Computed values

kalsilite (KAlSiO4) [P63]; SCAN; effective mass of electrons: 0.50 m_0
HfZrO4 [Pmmn], -0.8% biaxial strain in the (001) plane; PBE; effective mass of electrons: 1.01 m_0
InI [Cmcm], +1.6% axial strain in the [010] direction; r2SCAN+D3(BJ); effective mass of electrons: 0.25 m_0
TlPbCl2Br [Pmma]; PBEsol; effective mass of electrons: 0.45 m_0
Ga2NCl, 2D form; GLLB-SC; effective mass of electrons: 0.30 m_0
YScGaN3 [Imm2], P = 15 GPa; LDA; effective mass of electrons: 0.31 m_0
HfZrGe2O8 [I-4], under biaxial strain of -1% in the (001) plane; r2SCAN (remark: doubtful); effective mass of electrons: 1.06 m_0
GaIn3O6 [Pm], +3% uniaxial strain along [100]; mBJ; effective mass of electrons: 0.30 m_0
CsInSeTe [Fmmm]; RPBE; effective mass of electrons: 0.44 m_0
KInS2 [R-3m], under biaxial strain of -0.75% in the (0001) plane; TASK; effective mass of electrons: 0.51 m_0
elpasolite-type Cs2AgInF6, +3% axial strain in the [001] direction; PBE; effective mass of electrons: 0.44 m_0
SnSi3O8 [P2/m], -0.75% axial strain in the [001] direction; PBEsol; effective mass of electrons: 0.41 m_0